Computed values

pre-reactive complex in the gas-phase reaction of SiCl3(CH2CH2CH3) with HOSiH2OSiH2OH to give SiCl2(CH2CH2CH3)(OSiH2OSiH2OH) and HCl, singlet; path: proton relay through the neighboring OH; second reactant: a molecular model of a pair of neighbouring silanols; surface modeled: silica; r²SCAN-D4//ωB97X-D3(BJ) (remark: not checked against measurements); H(298 K) − ΣH(free reactants, 298 K) -24.5 kJ mol⁻¹
reactant complex of the gas-phase insertion Al(CH3CH(CH3)O)(CH3)2 + SiH2 → Al(CH3CH(CH3)O)(SiH2CH3)(CH3), singlet spin state; r²SCAN-D4//ωB97X-D3(BJ) (remark: not checked against measurements); H(298 K) − ΣH(free reactants, 298 K) -80.5 kJ mol⁻¹
reactant complex of the gas-phase insertion TiCpCl3 + SiH2 → Ti(SiH2Cl)CpCl2, singlet spin state; PW6B95-D3(BJ)//ωB97X-D3(BJ) (remark: not checked against measurements); H(298 K) − ΣH(free reactants, 298 K) -99.9 kJ mol⁻¹
MoF5···H pre-reaction complex for gas-phase abstraction leading to MoF4 + HF, triplet multiplicity; r²SCAN-D4//ωB97X-D3(BJ) (remark: not checked against measurements); H(298 K) − ΣH(free reactants, 298 K) 0.7 kJ mol⁻¹
Pt(CH3)Cl(CO)2···Al(CH3)2Cl product complex formed by gas-phase ligand exchange between PtCl2(CO)2 and Al(CH3)3, singlet spin state; r²SCAN-D4//ωB97X-D3(BJ) (remark: not checked against measurements); H(298 K) − ΣH(free reactants, 298 K) -175.2 kJ mol⁻¹
entrance-channel complex of the gas-phase WOF4 + SiH2Cl2 → W(SiH2ClO)ClF4 addition, singlet spin state; r²SCAN-D4//ωB97X-D3(BJ) (remark: not checked against measurements); H(298 K) − ΣH(free reactants, 298 K) -27.0 kJ mol⁻¹
entrance-channel complex of the gas-phase RhCl(PF3)2 + HI → RhHClI(PF3)2 oxidative addition, singlet spin state; ωB97M-V//ωB97X-D3(BJ) (remark: not checked against measurements); H(298 K) − ΣH(free reactants, 298 K) -79.6 kJ mol⁻¹
the reactant complex of the gas-phase ligand exchange IrF6 + Si2H6 → IrHF5 + SiH3SiH2F, quartet; ωB97M-V//ωB97X-D3(BJ) (remark: not checked against measurements; strong spin-orbit coupling is left out); H(298 K) − ΣH(free reactants, 298 K) -83.0 kJ mol⁻¹
reactant complex of the gas-phase abstraction Co(tmeda)Cl2 + SiH3 → Co(tmeda)Cl + SiH3Cl, triplet; tmeda: tetramethylethylenediamine; r²SCAN-D4//ωB97X-D3(BJ) (remark: not checked against measurements; spin-contaminated); H(298 K) − ΣH(free reactants, 298 K) -108.1 kJ mol⁻¹
AlH(CH3)2···AlH2(CH3) product complex formed by gas-phase ligand exchange between Al(CH3)3 and AlH3, singlet spin state; PW6B95-D3(BJ)//ωB97X-D3(BJ) (remark: not checked against measurements); H(298 K) − ΣH(free reactants, 298 K) -151.6 kJ mol⁻¹
entrance-channel complex of the gas-phase RuCl2(CO)2 + NH3 → RuH(NH2)Cl2(CO)2 oxidative addition, singlet spin state; PBE0-D3(BJ)//ωB97X-D3(BJ) (remark: not checked against measurements); H(298 K) − ΣH(free reactants, 298 K) -150.8 kJ mol⁻¹
reactant complex of the gas-phase ligand exchange Ti(CH3)2Cp2 + AlH3 → TiH(CH3)Cp2 + AlH2(CH3), singlet spin state; r²SCAN-D4//ωB97X-D3(BJ) (remark: not checked against measurements); H(298 K) − ΣH(free reactants, 298 K) -55.7 kJ mol⁻¹
product complex of the gas-phase protolysis Mo(N(CH3)2)4 + CH3OH → Mo(N(CH3)2)3(CH3O) + HN(CH3)2, singlet spin state; r²SCAN-D4//ωB97X-D3(BJ) (remark: not checked against measurements); H(298 K) − ΣH(free reactants, 298 K) -50.7 kJ mol⁻¹
the reactant complex of the gas-phase abstraction Al(CH3CH(CH3)O)(CH3)2 + OH → Al(CH3CH(CH2)O)(CH3)2 + H2O, doublet; PW6B95-D3(BJ)//ωB97X-D3(BJ) (remark: not checked against measurements); H(298 K) − ΣH(free reactants, 298 K) -218.4 kJ mol⁻¹
the reactant complex of the gas-phase reaction MoOCl4 + Si(CH3)(OSiH3)3 → MoO(CH3)Cl3 + SiCl(OSiH3)3, singlet; second reactant: a molecular model of a methyl; surface modeled: a low-k organosilicate; PW6B95-D3(BJ)//ωB97X-D3(BJ) (remark: not checked against measurements); H(298 K) − ΣH(free reactants, 298 K) -46.2 kJ mol⁻¹
intermediate in the gas-phase formation of MoH(O)2F and AlH2F from MoO2F2 and AlH3 via ligand exchange, singlet, whose only reacting bonds are the old Mo-F and the new Mo-H, off the path; r²SCAN-D4//ωB97X-D3(BJ) (remark: not checked against measurements); H(298 K) − ΣH(free reactants, 298 K) -117.7 kJ mol⁻¹
reactant complex of the gas-phase reaction HN(CH3)2 + SiCl(OSiH3)3 → HCl + Si(OSiH3)3(N(CH3)2), singlet; second reactant: a molecular model of a chloride; surface modeled: silica; ωB97M-V//ωB97X-D3(BJ) (remark: not checked against measurements); H(298 K) − ΣH(free reactants, 298 K) -29.3 kJ mol⁻¹
reactant complex of the gas-phase ligand exchange NiCp2 + AlH3 → NiHCp + AlH2Cp, triplet multiplicity; PW6B95-D3(BJ)//ωB97X-D3(BJ) (remark: not checked against measurements); H(298 K) − ΣH(free reactants, 298 K) -23.2 kJ mol⁻¹
pre-reactive complex of the abstraction MoI4 + SiH3 → MoI3 + SiH3I in the gas phase, multiplicity = 4; PBE0-D3(BJ)//ωB97X-D3(BJ) (remark: not checked against measurements); H(298 K) − ΣH(free reactants, 298 K) -84.9 kJ mol⁻¹
product complex (PC) for the silylation SiH3N(CH3)2(g) + SiHCl3(g) → SiH3SiCl3(g) + HN(CH3)2(g), singlet spin state; ωB97M-V//ωB97X-D3(BJ) (remark: not checked against measurements); H(298 K) − ΣH(free reactants, 298 K) 18.0 kJ mol⁻¹
Rh(C2H5)(PF3)2···Zn(C2H5)Cl product complex formed by gas-phase ligand exchange between RhCl(PF3)2 and Zn(C2H5)2, singlet spin state; PBE0-D3(BJ)//ωB97X-D3(BJ) (remark: not checked against measurements); H(298 K) − ΣH(free reactants, 298 K) -168.0 kJ mol⁻¹
reactant complex of the gas-phase protolysis IrCp(CO)2 + HCOOH → Ir(HCOO)(CO)2 + CpH, singlet spin state; ωB97M-V//ωB97X-D3(BJ) (remark: not checked against measurements); H(298 K) − ΣH(free reactants, 298 K) -32.9 kJ mol⁻¹
NbHBr4···Al(CH3)2Br product complex formed by gas-phase ligand exchange between NbBr5 and AlH(CH3)2, singlet spin state; PBE0-D3(BJ)//ωB97X-D3(BJ) (remark: not checked against measurements); H(298 K) − ΣH(free reactants, 298 K) -143.3 kJ mol⁻¹
gas-phase adduct of TiBr4 with HCOOH preceding protonolysis to Ti(HCOO)Br3 and HBr, singlet spin state; ωB97M-V//ωB97X-D3(BJ) (remark: not checked against measurements); H(298 K) − ΣH(free reactants, 298 K) -33.9 kJ mol⁻¹